DFT-PBEsol gives Hg2PbSTe2 (space group #44) an E_form of -0.13 eV per atom.

hybrid DFT (HSE06) gives Fe2CuIO6 (space group #146) (remark: not the ground state) a calculated E_gap of 1.30 eV.

MACE-MPA-0 (machine-learned potential) gives Cr3WTi2 (space group #123) an average volume per atom of 14.1 A^3/atom.

DFT (r2SCAN) gives Cu2ScYTe4 (space group #10) an E_form of -1.00 eV per atom.

r²SCANh gives ordered W0.5Mo0.5Se0.25Te1.75 (space group #156) (+2% uniaxial strain along [1-100], other dimensions held) a calculated minimum direct energy gap of 0.904 eV.

DFT-PBEsol gives CoPd (space group Pm-3m) (on the lattice of CoNi) an average nearest-neighbor distance of 2.398 Å and an average nearest-neighbor distance at the 8-coordinate Pd site of 2.398 Å.

MS-B86bl predicts that Ag4Au3 (space group #139) has a D(E) averaged from about 0.2 eV below to about 0.2 eV above EF of 0.267 states/eV per atom.

DFT (LDA) predicts that SnVTa2Se8 (space group #156) (-2% uniaxial strain along [11-20]) has a net spin moment of 0.09 μB per atom.

DFT (r2SCAN) predicts that LaCrRh6 (space group P4/mmm) has a bulk modulus K of 185 GPa.

r²SCAN+D3(BJ) gives TaNb3S5Te3 (space group P3m1) a calculated density of 6.293 g/cm^3, an average nearest-neighbor distance of 2.547 Å, an a of 3.460 Å, a c lattice constant of 25.52 Å and an average nearest-neighbor distance at the 6-coordinate Nb site of 2.623 Å.

DFT (LDA) gives C12H14Cl2N2O8 (space group #2) a calculated E_gap of 3.13 eV.

DFT-PBEsol gives Mg2SiSe4 (space group #227) an E_form of -0.78 eV per atom.